Simulation summary

With PET-OMat-S (machine-learned potential), we obtain for rhombohedral Sr3Zn3BiAs2H3 in R3 (at 5 GPa) an atomic volume of 18.5 Å³/atom.

With PET-MAD-S 1.6 (machine-learned potential), we obtain for Ba3Ga2O6 in I4/mmm a wavenumber of the lowest-lying optical phonon at the Brillouin zone centre (negative if imaginary) of 68.27 cm-1.